{"formula": "Fm-3m Au(100) on Pm-3m CsPbCl3(100)", "xc": "r2SCAN+rVV10", "shortest film–substrate distance [Å]": 2.85, "interfacial dipole shift [eV]": 0.576}
{"formula": "I4mm BaSrTi2O6(100) [perovskite (110)] on a R-3m CdCN2(11-20) substrate", "xc": "r2SCAN+rVV10", "interface separation energy [J m-2]": 1.10, "shortest film–substrate distance [Å]": 2.14, "interfacial dipole shift [eV]": 0.193}
{"formula": "P63/mmc Re(10-10) on a Fm-3m Au(110) substrate, fit 3", "xc": "r2SCAN+rVV10", "interface separation energy [J m-2]": 3.40, "shortest film–substrate distance [Å]": 2.64, "contact potential across the interface [eV]": -0.268}
{"formula": "Ima2 Sr2In2O5(100)/Fd-3m Si(100) heterojunction", "xc": "r2SCAN+rVV10 with HSE06 band edges", "VBO (Sr2In2O5 − Si) [eV]": -1.25, "CBO (Sr2In2O5 − Si) [eV]": -0.0700}
{"formula": "Fm-3m MgO(100)/I4/mcm CsN3(112) heterojunction", "xc": "r2SCAN+rVV10 with HSE06 band edges", "VBO (MgO − CsN3) [eV]": 0.139, "CBO (MgO − CsN3) [eV]": 1.43}
{"formula": "P63/mmc Zr(0001) on an I41/amd NbBO4(100) substrate", "xc": "r2SCAN+rVV10", "shortest film–substrate distance [Å]": 2.22, "interfacial dipole shift [eV]": -0.529}
{"formula": "AlAs/In0.375Ga0.625As0.1875P0.8125 heterojunction (substrate: GaAs(001))", "xc": "HSE06 + spin-orbit coupling", "CBO (In0.375Ga0.625As0.1875P0.8125 − AlAs) [eV]": 0.000685, "VBO (AlAs − In0.375Ga0.625As0.1875P0.8125) [eV]": -0.206, "computed band gap Eg of AlAs [eV]": 1.97, "computed band gap Eg of In0.375Ga0.625As0.1875P0.8125 [eV]": 1.77}
{"formula": "Al(001) on a corundum-structured Al2O3(11−20) substrate", "xc": "r2SCAN+rVV10", "equilibrium interface separation deq [Å]": 1.67}
{"formula": "R-3m LiCoO2(10-14)/Fd-3m MgAl2O4(100) heterojunction", "xc": "r2SCAN+rVV10 with HSE06 band edges", "VBO (LiCoO2 − MgAl2O4) [eV]": 2.01, "CBO (LiCoO2 − MgAl2O4) [eV]": -1.01}
{"formula": "WSSe monolayer (Se side down) in contact with Ag(110)", "xc": "r2SCAN+rVV10 with HSE06 band edges", "remark": "this method failed a lab check: a barrier's change between two contacts, against spectra", "Schottky barrier height for electrons [eV]": 0.612, "Schottky barrier height for holes [eV]": 1.32}
{"formula": "In on a-Al2O3", "xc": "DFT-r2SCAN", "remark": "a learned potential made the glass; this method failed a lab check: effective work function on HfO₂", "EWF [eV]": 3.87}
{"formula": "1L-PtSSe/1L-HfS2", "xc": "HSE06 with r2SCAN's spin-orbit shift", "computed band gap Eg of HfS2 [eV]": 2.01, "computed band gap Eg of PtSSe [eV]": 2.11}